IrRuCo2Ni4Al8 [Fmm2] by r²SCAN (remark: doubtful: it includes the strain energy of another functional's geometry) → mixing energy relative to RuCoNi<sub>2</sub>Al<sub>4</sub> and IrCoNi<sub>2</sub>Al<sub>4</sub> in the Pmm2 structure -17.11 meV/atom